DFT results

When Br substituting for Se (site 3 of 5) in Mo3NbS3Se5 (space group Cm) (1 in 10) is calculated with rVV10, the DOS near EF (about ±0.4 eV) is 0.381 states/eV per atom.

When a neutral missing Hf atom in Al2C5Hf2Ti2 (space group R-3m) (33-atom cell) is calculated with DFT (PBEsol) (remark: doubtful: the average over energy may be far from the value at the Fermi level itself, and can even change the other way), the DOS near EF (about ±0.4 eV) is 0.205 states/eV per atom.

We ran DFT (PBEsol) on In substituting for Pt in Pt2CuAl (space group P4/mmm) (1 in 16) and found that its DOS near EF (about ±0.4 eV) is 0.241 states/eV per atom.

When Pd5Sr4Zn3 (space group P-6m2) is calculated with hybrid DFT (HSE06), the DOS near EF (about ±0.4 eV) is 0.313 states/eV per atom.

We ran DFT (LDA) on L12 TaCo3 (space group Pm-3m) and found that its DOS near EF (about ±0.4 eV) is 1.156 states/eV per atom.

We ran HISS on CSnTaZr (space group P-3m1) and found that its DOS near EF (about ±0.4 eV) is 0.296 states/eV per atom.

We ran DFT (PBEsol) on Pt substituting for Ti in L12 TiAl3 (space group Pm-3m) (1 in 8) and found that its DOS near EF (about ±0.4 eV) is 0.482 states/eV per atom.

When a neutral missing Sc atom in Br6MgSc2 (space group C2/m) (27-atom cell) is calculated with DFT (LDA), the DOS near EF (about ±0.4 eV) is 0.447 states/eV per atom.